## rhombohedral Ba₂Pt₆AlP (#166), (112̄0) surface plane, 6.5 Å slab
hybrid DFT (HSE06) results
calculated band gap: 0.00 eV

## orthorhombic MgSn₂O₃ (#59)
PBEsol+D3(BJ) results
calculated band gap: 0.92 eV

## triclinic Ta₃NbO₆ (#2)
hybrid DFT (HSE06) results
calculated band gap: 0.96 eV

## monoclinic Ba₄AuPSeS (#6)
r2SCAN0 results
calculated band gap: 1.72 eV

## Cs2OsCl5Br (I4mm), (100) surface, 3.6 Å film
hybrid DFT (HSE06) results
calculated band gap: 1.67 eV

## tetragonal Ti₈Ta (#139), (110) surface plane, 18.4 Å slab
hybrid DFT (HSE06) results
calculated band gap: 0.00 eV

## NbWGe4 (C2/m), (110) surface, 6.2 Å film
SCAN results
calculated band gap: 0.00 eV

## MoGaO3 (C2/c), (001) surface, 7.8 Å film
PBEsol+DMFT results
remark: not the ground state
calculated band gap: 0.00 eV

## triclinic TaSnS₂Se₂ (#2)
DFT (LDA) results
calculated band gap: 0.00 eV

## cubic MgYCo₄ (#216)
LAK results
calculated band gap: 0.00 eV

## trigonal SrCa₃Cu₄ (#156)
DFT (r2SCAN) results
calculated band gap: 0.00 eV

## monoclinic CoVS₃ (#11), (100) surface plane, 17.5 Å slab
hybrid DFT (HSE06) results
calculated band gap: 0.00 eV